Calculated properties

amorphous InGaZnO4, Ga atom (bonded to 4 O; 2.72 Å from the defect) at interstitial H (charge -1; as H on metal; nearest metals Zn at 1.6 Å, Ga at 1.8 Å, Ga at 2.7 Å, In at 3.1 Å and Ga at 3.3 Å)
functional: DFT-r2SCAN
remark: such values missed their lab check; a learned potential made the glass; usually not the lowest form at this charge; the sign means little, as η is near 1
⁷¹Ga quadrupolar coupling constant C_Q: -8.9 MHz
electric-field-gradient (EFG) asymmetry η: 0.95